formula & space group & system & theory & remark & surface energy γ [J m-2] \\
\hline
(10$\bar{1}$4) rhombohedral ScInTe$_{2}$ surface & R$\bar{3}$m & - & r²SCAN+rVV10 & - & 0.4 \\
As4S3 & Pnma & (201) surface & r²SCAN+rVV10 & - & 0.2 \\
(021) orthorhombic Y$_{3}$Ru surface & Pnma & - & DFT-r2SCAN & perhaps lowered by a distortion & 1.1 \\
(11$\bar{2}$0) hexagonal Hf$_{2}$Fe$_{3}$Si surface & P6$_{3}$/mmc & - & r²SCAN+rVV10 & - & 2.9 \\
(110) orthorhombic phosphoryl dibromide fluoride surface & Pnma & - & r²SCAN+rVV10 & - & 0.1 \\
MnBe3 & P4/mmm & (111) surface & DFT-r2SCAN & - & 2.5 \\
Fe3Sn2 & R-3m & (10-11) surface & DFT-PBEsol & - & 1.3 \\
PbTi2O6 & C2/m & (10-1) surface & DFT-r2SCAN & - & 0.8 \\
(221) monoclinic HgCdSeS surface & Cc & - & DFT-r2SCAN & - & 0.3 \\
Ca4ZrN4 & P-1 & (011) surface & DFT-r2SCAN & - & 1.2 \\
(213) scheelite-type lithium scandium tetrafluoride surface & - & - & DFT-r2SCAN & - & 0.6 \\
(111) monoclinic K$_{2}$ZrGe$_{2}$O$_{7}$ surface & C2/c & - & DFT-r2SCAN & - & 0.9 \\
(331) orthorhombic SnGeO$_{4}$ surface & Cmmm & - & DFT-r2SCAN & - & 1.4 \\
(110) cubic Hf$_{2}$Co surface & Fd$\bar{3}$m & nonmagnetic calculation & DFT-r2SCAN & - & 2.0 \\
(110) tetragonal Al$_{2}$CTe surface & I$\bar{4}$2d & - & r²SCAN+rVV10 & - & 1.3 \\
SrIn2I8 & C2/m & (201) surface & r²SCAN+rVV10 & - & 0.2 \\
(11$\bar{1}$) monoclinic MgZn$_{3}$O$_{4}$ surface & Cm & - & DFT-r2SCAN & - & 1.2 \\
(111) monoclinic hafnium zirconate surface & P2$_{1}$ & - & DFT-r2SCAN & may be polar & 1.6 \\
TiPd2 & I4/mmm & (110) surface & DFT-r2SCAN & - & 1.6 \\
Fe14CoSi & Cmmm & (001) surface & DFT-r2SCAN & - & 2.4 \\
C54 TiGe2 & Fddd & (131) surface & DFT-r2SCAN & - & 1.3 \\
CaPb2Bi2 & Cmcm & (010) surface & DFT-r2SCAN & - & 0.2 \\
Li2SrSiTe4 & I-42m & (100) surface & DFT-r2SCAN & - & 0.3 \\
(110) inverse spinel nickel(II) aluminate surface & Imma & - & r²SCAN+U & - & 1.5 \\